Simulation summary

| Compound | Symmetry | Functional | Result |
|---|---|---|---|
| ZrFeIr4Zn2 | P4/mmm | r²SCAN | average Bader volume of Zr 11.2 Å^3; average Bader volume of Fe 9.5 Å^3; average Bader volume of Ir 18.8 Å^3; average Bader volume of Zn 10.2 Å^3 |
| Sr2Ir3AuSn4 | P-4m2 | r²SCAN | average Bader volume of Sr 18.9 Å^3; average Bader volume of Ir 27.7 Å^3; average Bader volume of Au 25.0 Å^3; average Bader volume of Sn 21.0 Å^3 |
| Cs3NpF7 | Cm | r²SCAN+U | average Bader volume of Cs 36.7 Å^3; average Bader volume of Np 16.4 Å^3; average Bader volume of F 17.3 Å^3 |
| hexagonal close-packed Os | - | r²SCAN | average Bader volume of Os 14.0 Å^3 |
| Cr3Se2S2 | C2/m | r²SCAN | average Bader volume of Cr 10.6 Å^3; average Bader volume of Se 26.0 Å^3; average Bader volume of S 22.7 Å^3 |
| YRuAl | Pbcm | r²SCAN | average Bader volume of Y 16.3 Å^3; average Bader volume of Ru 31.2 Å^3; average Bader volume of Al 10.9 Å^3 |
| LiTl2AgTe2 | Ibam | r²SCAN+rVV10 | average Bader volume of Li 3.9 Å^3; average Bader volume of Tl 32.5 Å^3; average Bader volume of Ag 21.0 Å^3; average Bader volume of Te 40.4 Å^3 |
| Ba2Mg2As3 | C2/m | r²SCAN+rVV10 | average Bader volume of Ba 28.1 Å^3; average Bader volume of Mg 7.3 Å^3; average Bader volume of As 42.6 Å^3 |
| ordered Ta0.5Nb1.5InC | P3m1 | r²SCAN | average Bader volume of Ta 14.6 Å^3; average Bader volume of Nb 14.4 Å^3; average Bader volume of In 22.8 Å^3; average Bader volume of C 11.3 Å^3 |
| NiRuAl2 | P4/mmm | r²SCAN | average Bader volume of Ni 16.2 Å^3; average Bader volume of Ru 23.5 Å^3; average Bader volume of Al 5.2 Å^3 |
| C10H12AgN7O3 | P-1 | r²SCAN+rVV10 | average Bader volume of Ag 20.6 Å^3; average Bader volume of C 8.9 Å^3; average Bader volume of O 15.7 Å^3; average Bader volume of N 12.4 Å^3; average Bader volume of H 5.5 Å^3 |
| BaCrRuP2 | I-4m2 | r²SCAN | average Bader volume of Ba 26.0 Å^3; average Bader volume of Cr 11.4 Å^3; average Bader volume of Ru 18.2 Å^3; average Bader volume of P 22.4 Å^3 |